First-principles data

HSE predicts that Mg on Ga's site next to N on O's site in beta-Ga2O3 (C2/m) (charge +3, spin 1/2, on the O site with 3 Ga at a mean 1.91 Å and the Ga site with 6 O at a mean 2.00 Å, about C1 symmetry, nucleus: N with 2 O at 1.34 Å and 1 Ga at 2.17 Å, part of the defect and with the most spin) has a ¹⁴N A-tensor eigenvalue of smallest magnitude of 6.64 MHz, a ¹⁴N principal hyperfine coupling constant (middle by magnitude) of 7.39 MHz, a ¹⁴N HFC tensor principal value of greatest magnitude of 122 MHz and a core-polarization correction to the ¹⁴N Fermi-contact hyperfine coupling of -38.1 MHz.

HSE predicts that a Be–vacancy defect pair (Be(B)–V(N)) in BN (F-43m, #216) (charge +1, spin 1/2, about C3v symmetry, nucleus: N with 4 B at 1.49 to 1.61 Å, 1.49 Å from the atom with the most spin, mean of 3 alike) has a ¹⁴N A-tensor eigenvalue of smallest magnitude of -1.03 MHz, a ¹⁴N principal hyperfine coupling constant (middle by magnitude) of -1.20 MHz, a ¹⁴N HFC tensor principal value of greatest magnitude of 2.38 MHz and a core-polarization correction to the ¹⁴N Fermi-contact hyperfine coupling of -0.73 MHz.

HSE predicts that a N-vacancy complex (N(Ge)–V(Ge)) in diamond-cubic Ge (Fd-3m, #227) (at the measured lattice, charge 0, spin 1/2, about Cs symmetry, nucleus: N with 3 Ge at 1.94 to 1.95 Å, part of the defect, 4.35 Å from the atom with the most spin) (remark: probably depends on the cell's size; sensitive to the k-mesh) has a ¹⁴N A-tensor eigenvalue of smallest magnitude of -0.15 MHz, a ¹⁴N principal hyperfine coupling constant (middle by magnitude) of 0.15 MHz, a ¹⁴N HFC tensor principal value of greatest magnitude of -0.23 MHz and a core-polarization correction to the ¹⁴N Fermi-contact hyperfine coupling of -0.11 MHz.

HSE predicts that Mg on Al's site next to a vacancy of N in wurtzite AlN (P63mc) (charge +1, spin 1/2, about Cs symmetry, nucleus: N with 4 Al at 1.85 to 1.91 Å, 1.85 Å from the atom with the most spin, mean of 2 alike) has a ¹⁴N A-tensor eigenvalue of smallest magnitude of 4.04 MHz, a ¹⁴N principal hyperfine coupling constant (middle by magnitude) of 4.11 MHz, a ¹⁴N HFC tensor principal value of greatest magnitude of 9.20 MHz and a core-polarization correction to the ¹⁴N Fermi-contact hyperfine coupling of -1.52 MHz.